First-principles data

| Compound | Symmetry | Theory | Median energy of the optical transitions [eV] |
|---|---|---|---|
| scandium orthotantalate | Pnc2 | DFT (r2SCAN) | 7.994 |